[HSE06 hybrid DFT] monoclinic ZrO2 in P21/c, Ca on Zr's site next to Ga on Zr's site (remark: shallow levels aren't counted): lowest stable q = -3 e